Computed values

Task: estimate the r2SCAN meta-GGA result for substitutional Sn at the Rh site of the Σ5 (310)[001] symmetric tilt grain boundary in CsCl-type RhAl (substituting for Rh 2.1 Å from the boundary plane, one solute atom per 0.84 nm²) (remark: not checked against measurements).
Answer: segregation energy relative to a substitutional site in bulk RhAl (negative = favorable segregation) -1.54 eV

Q: What does RPBE on r2SCAN geometries give for an Sn atom dissolved interstitially in amorphous W64B20N16 (relaxed from the largest voids, mean over sites) (remark: the same calculation in r2SCAN missed its lab check; a learned potential made the glass; a lower path may be missing; other atoms move most in some hops; single hops understate the barrier to diffusion)?
A: The single-hop diffusion barrier, easiest hop is 3.18 eV.

Q: What does r2SCAN+rVV10 give for a 6-layer stack of MoS2 in AbA BcB AbA BcB CaC AbA stacking (sites lettered from the bottom, anions in capitals) (remark: not checked against measurements)?
A: The mean on-site electrostatic potential of layer 5 with respect to that of layer 4 (layers labeled from the bottom) is -56.6 mV, the upward e⁻ transfer (layer 4 → layer 5) is 1.76 ×10¹² cm⁻², the mean on-site electrostatic potential of layer 6 with respect to that of layer 5 (layers labeled from the bottom) is -62.3 mV and the upward e⁻ transfer (layer 5 → layer 6) is 1.82 ×10¹² cm⁻².

Task: estimate the r2SCAN with HSE06 band edges result for Rh substituting for Hf (Rh_Hf) in tetragonal HfO2 (in the growth that favours it most, with chemical potentials relative to the elements of -0.32 eV for Rh and -8.7 eV for Hf) (remark: not checked against measurements).
Answer: defect formation energy at the valence band maximum (q = -2) 7.95 eV, defect formation energy at the valence band maximum (q = -3) 11.52 eV and midgap formation energy 1.41 eV

Task: estimate the LAK with a full core hole on r2SCAN geometries result for an O atom (neighbours Zn at 2.02 Å (which has 5 O), Zn at 2.03 Å (5 O), In at 2.11 Å (5 O), In at 2.26 Å (6 O)) in amorphous multicomponent oxide with In, Ga and Zn cations in a mole ratio of 4:1:1 (defect-free, quenched sample 7, 1 eV broadening, energy scale calibrated to ZnO's measured peak) (remark: such values missed their lab check; a learned potential made the glass).
Answer: photon energy at which the O K-edge absorption cross section first reaches 0.25 Mb 531.63 eV, center of gravity of the O K-edge absorption from 528 to 548 eV 538.40 eV, E_peak (O K-edge XAS, peak 1 of 3) 533.7 eV, O K-edge absorption peak energy (2nd of 3 peaks) 537.1 eV and O K-edge absorption peak energy (3rd of 3 peaks) 540.1 eV

Task: estimate the HSE06 ΔSCF on r2SCAN geometries result for an In atom (with a share of the trapped electrons; neighbours O at 2.15, 2.16, 2.22 and 2.22 Å; nearest metal In at 2.73 Å; 2.15 Å from the defect) at an O vacancy holding one H (charge -1; as H on metal; the missing O was bonded to 3 In and 1 Ga; nearest metals In at 2.0 Å, Ga at 2.1 Å, In at 2.2 Å, In at 2.2 Å and Zn at 3.3 Å) in amorphous multicomponent oxide with In, Ga and Zn cations in a mole ratio of 3:1:2 (remark: not checked against measurements; a learned potential made the glass; it may ionize in a larger cell; metals trap two of the electrons, and in HSE06 such forms are almost never as stable as charge +1; without the cell's charged background, about 0.2 eV higher per unit of positive charge).
Answer: In 3d binding energy relative to the average for indium in the defect-free film -0.52 eV

Q: What does harmonic transition-state theory on r2SCAN+rVV10//rev-vdW-DF2 give for the surface reaction HCOOH(ads) → HCO(ads) + OH(ads) on CH2CHCH2-covered Rh(211) (2.8 CH2CHCH2 per nm²) (1.07 nm² cell) (remark: the same calculation in rev-vdW-DF2 missed its lab check on clean surfaces' barriers; an adsorbed state may be short-lived; the layer rearranges into a higher form than its reference, and a lower one may exist; the slab's lower magnetic state isn't used)?
A: The log10 of the reverse reaction rate per site in s⁻¹ at unit coverages and 300 °C is 3.5.

Task: estimate the transition-state theory with Eckart tunneling on PW6B95-D3(BJ)//ωB97X-D3(BJ) result for the gas-phase protolysis MnCp2 + CH3CH2OH → Mn(CH3CH2O)Cp + CpH (remark: the same calculation in ωB97M-V missed its lab check on rates; a ground state's spin is unsure).
Answer: log10 of the high-pressure-limit rate constant (cm³ molecule⁻¹ s⁻¹) at 100 °C -19.7, log10 of the high-pressure-limit rate constant (cm³ molecule⁻¹ s⁻¹) at 200 °C -18.6, log10 of the high-pressure-limit rate constant (cm³ molecule⁻¹ s⁻¹) at 300 °C -17.9 and log10 of the high-pressure-limit rate constant (cm³ molecule⁻¹ s⁻¹) at 400 °C -17.4